DFT results

Ta₃AlC₂ MAX phase, +1% [0001] uniaxial strain
functional: DFT-PBEsol
computed band gap: 0.0 eV